DFT results

At the SOGGA level, GaB4N2P3 (R3m) shows a DOS within ~0.2 eV of EF of 0.134 states/eV per atom. According to r²SCAN, CoCu2Pb2O2S2 (I4/mmm) (remark: doubtful: the cells may be in different spin or electronic states, so their differences needn't come from the stated change) has a DOS within ~0.2 eV of EF of 0.320 states/eV per atom, a spin polarization near the Fermi level of -52.29 % and a largest local magnetic moment (spin contribution) of 1.750 Bohr magnetons. At the TPSS level, Ru3ZrN4 (Cmmm) (at 6 GPa) shows a DOS within ~0.2 eV of EF of 0.887 states/eV per atom. At the GGA-PBEsol level, CrNb2N3 (I4/mmm) shows a DOS within ~0.2 eV of EF of 0.499 states/eV per atom, a spin polarization near the Fermi level of 9.51 % and a largest local magnetic moment (spin contribution) of 2.478 Bohr magnetons.